DFT results

Cu3Au-type PtNi₃, (1 1 1) face, 8.4-Å-thick slab / SevenNet-l3i5 (machine-learned potential) / surface energy per unit area: 1.90 J/m^2
LiBiO₃ (R3̄c), (112̄0) face, 10.9-Å-thick slab / SevenNet-0+D3(BJ) (machine-learned potential) / surface energy per unit area: 1.22 J/m^2
Ta₂MoCN₂ (Amm2), (0 1 0) face, 4.5-Å-thick slab / DFT-PBEsol / surface energy per unit area: 3.67 J/m^2
Nb5Te4 (I4/m), (001) surface, 3.6 Å film / DFT-PBEsol / surface energy per unit area: 1.33 J/m^2
PtPdGeSi (Pmc2₁), (0 1 0) face, 18.3-Å-thick slab / DFT-r2SCAN / surface energy per unit area: 1.62 J/m^2
TiMoN₂ (P6̄m2), (112̄0) face, 3.5-Å-thick slab / RPBE / surface energy per unit area: 1.27 J/m^2
fluorite CaF₂, (1 1 1) face, 18.8-Å-thick slab / r²SCAN+D4 / surface energy per unit area: 0.55 J/m^2; vs lab value: surface energy = 0.45 J/m² (single crystal, (111) face, low temperature, cleavage)
TiTaGe2Si2 (C2), (100) surface, 10.6 Å film / DFT-r2SCAN / surface energy per unit area: 1.79 J/m^2
ScVB2 (P21/m), (010) surface, 9.2 Å film / DFT-PBEsol / surface energy per unit area: 2.89 J/m^2
AuCu3-type YIn3 (Pm-3m), (111) surface, 10.5 Å film / WC (remark: doubtful: it includes the strain energy of another functional's geometry) / surface energy per unit area: 0.81 J/m^2
GeSiO4 (I41md), (110) surface, 6.5 Å film / DFT-PBE (remark: doubtful: it includes the strain energy of another functional's geometry) / surface energy per unit area: 0.86 J/m^2
Ta (Im3̄m), (1 1 0) face, 13.9-Å-thick slab / r²SCAN+rVV10 (remark: doubtful: it includes the strain energy of another functional's geometry) / surface energy per unit area: 2.81 J/m^2; vs lab value: Ta (Im-3m): mean surface energy = 2.5 J/m² (at the melting point)
In₂O₃ (C2/m), (1 0 0) face, 5.8-Å-thick slab / DFT-PBEsol / surface energy per unit area: 0.84 J/m^2
fluorite-type CoSi2 (Fm-3m), (110) surface, 7.5 Å film / DFT (LDA) (remark: doubtful: it includes the strain energy of another functional's geometry) / surface energy per unit area: 2.10 J/m^2
Mn3Ge (Pm-3m), (111) surface, 6.2 Å film / PET-OMat-S (machine-learned potential) / surface energy per unit area: 1.70 J/m^2
HfCoNiSi2 (I-4m2), (100) surface, 3.7 Å film / DFT-PBEsol (remark: doubtful: the cells may differ in a second way, such as a distortion that only some of them made, so their differences needn't come from the stated change) / surface energy per unit area: 2.38 J/m^2